Computed values

formula  space group  case  theory  remark  surface energy γ [J m⁻²]  measured
Pt3Zn2  R-3m, rhombohedral  (0001) surface plane, 10.6 Å thick film  DFT-LDA  doubtful: it includes the strain energy of another functional's geometry  1.71  -
CsTlO2  R-3m, rhombohedral  (11-20) surface plane, 3.5 Å thick film  GGA-PBEsol  -  0.21  -
α-cristobalite SiO2  P41212  (001) surface, 8.8 Å film  r2SCAN meta-GGA  -  2.22  SiO2 (amorphous): mean surface energy = 0.259 J/m² (296 K, heat of solution)
Ta2NbWC2  P3m1, trigonal  (11-20) surface plane, 7.7 Å thick film  r2SCAN meta-GGA  -  3.57  -
Ta5Mo3  C2/m, monoclinic  (010) surface plane, 8.0 Å thick film  r2SCAN meta-GGA  -  3.29  -
In2MnZr2S6  C2/m, monoclinic  (010) surface plane, 5.4 Å thick film  HSE06 hybrid DFT  not the ground state  1.06  -
BaZn2AlSn  I4mm  (100) surface, 6.9 Å film  HSE12+SOC  doubtful: it includes the strain energy of another functional's geometry  0.80  -
VRh  P4/mmm, tetragonal  (110) surface plane, 21.0 Å thick film  HSE06 hybrid DFT  doubtful: it includes the strain energy of another functional's geometry  2.67  -
Au7Ag2  P-31m, trigonal  (0001) surface plane, 14.2 Å thick film  SevenNet-l3i5 (machine-learned potential)  -  0.56  -
HfZr2NbN4  R-3m, rhombohedral  (11-20) surface plane, 8.0 Å thick film  PET-OMat-S (machine-learned potential)  -  2.18  -
TaNb6Mo2  C2/m, monoclinic  (100) surface plane, 19.5 Å thick film  WC  doubtful: it includes the strain energy of another functional's geometry  3.15  -
TaCu  P4/nmm  (100) surface, 11.1 Å film  HSE03  doubtful: it includes the strain energy of another functional's geometry  2.34  -